First-principles data

Al5PAs2Sb2 (space group R3m) / PET-MAD-S 1.6 (machine-learned potential) (remark: without LO-TO splitting) / highest Γ-point phonon frequency 426 cm^-1
orthorhombic Zn2AlNO2 (space group Cmc2_1) / r²SCAN (remark: without LO-TO splitting) / highest Γ-point phonon frequency 783 cm^-1
Ge5SiN8 (space group R-3m) / PET-MAD-S 1.6 (machine-learned potential) (remark: without LO-TO splitting) / highest Γ-point phonon frequency 871 cm^-1
rhombohedral CsN3 (space group R-3m) / PBEsol (remark: without LO-TO splitting) / highest Γ-point phonon frequency 2168 cm^-1; vs experiment: CsN3 (I4/mcm): highest zone-centre phonon 2022 cm⁻¹ (azide antisymmetric stretch (nu3), infrared active)